DFT results

* clean m-HfO2(-111), surface Hf atom (bonded to 6 O, and to N of the adsorbate; 1.2 Å below the adsorbate-free surface's top heavy atom) beside reacted SiMe2(NMe2)2 (split into C4H12NSi (on Hf and O) and C2H6N (on Hf)), adsorbed at an areal density of 0.76/nm²: r2SCAN on r2SCAN+rVV10 geometries (remark: other products may be lower) net Bader charge of the hafnium atom in the ground state 2.59 e, Bader charge on Hf in the core-hole state, including the charge of the hole 2.69 e
* HfZrO4 in Pc, vacancy of O, polar orthorhombic phase, Hf and Zr in alternate (001) planes, charge +2, on the O site with 2 Hf at 2.04 to 2.14 Å and 1 Zr at 2.17 Å, atom: Hf with 6 O at 2.04 to 2.17 Å, 2.3 Å from the defect: DFT (r2SCAN) net Bader charge on Hf in the ground state 2.60 e, defect-induced change in the Bader charge on hafnium -0.06 e
* hydroxylated α-Al2O3(0001) slab carrying 15.3 bridging OH groups per square nanometer of surface, Hf atom (in Br3Hf; bonded to 3 Br, and to 3 O of the surface) of the adsorbed product of the step O-H* + HfBr4 → O-HfBr3* + HBr, adsorbed at an areal density of 0.73/nm²: r2SCAN on r2SCAN+rVV10 geometries (remark: the product may have lower forms) net Bader charge of the hafnium atom in the ground state 2.46 e, Bader charge on Hf in the core-hole state, including the charge of the hole 2.45 e, adsorbate Bader electron gain in the core-hole state (overstates charge transfer) 0.38
* α-cristobalite SiO2(101) slab with single (Q3) silanols at a coverage of 4.9 nm⁻², Hf atom (in C8H21HfN2; bonded to H and 2 N, and to 2 O of the surface) of the adsorbed product of the step O-Hf(NEt2)3* → O-HfH(NEt2)2* + EtN=CHMe (earlier: Hf(NEt2)4 binds at O-H and loses NEt2 as HNEt2), adsorbed at an areal density of 0.61/nm²: r2SCAN on r2SCAN+rVV10 geometries (remark: the product may have lower forms) net Bader charge of the hafnium atom in the ground state 2.35 e, Bader charge on Hf in the core-hole state, including the charge of the hole 2.34 e, adsorbate Bader electron gain in the core-hole state (overstates charge transfer) 0.23
* β-Si3N4(0001) (6.0 NH2/nm², 6.0 NH/nm²), Hf atom (in ClH7HfN3Si; bonded to 3 N, and to 4 N of the surface) of the adsorbed product of the step Hf-N-H* + SiH2Cl2 → Hf-N-SiH2Cl* + HCl (earlier: HfCl4 binds at N-H and loses Cl as HCl, then NH3 replaces the grafted group's Cl with NH2, releasing HCl (three times)), adsorbed at an areal density of 0.67/nm²: r2SCAN on r2SCAN+rVV10 geometries (remark: the product may have lower forms) net Bader charge of the hafnium atom in the ground state 2.48 e, Bader charge on Hf in the core-hole state, including the charge of the hole 2.51 e, adsorbate Bader electron gain in the core-hole state (overstates charge transfer) 0.49
* TiN(001)–amorphous HfO2–TiN(001) junction, Hf atom (bonded to 7 O at 2.08 to 2.83 Å; 2.3 Å from the defect's centre; 3.0 Å into the amorphous HfO2 from the electrode's outer plane) at an O vacancy (4.3 Å into the amorphous HfO2 from the electrode's outer plane) in a stack: DFT (r2SCAN) (remark: one small model of the interface; the stack has a lower, rebuilt form) ground-state net Bader charge on the hafnium atom 2.47 e, occupancy gain of the atom carrying the core hole (states within about ±1 eV of EF) 0.48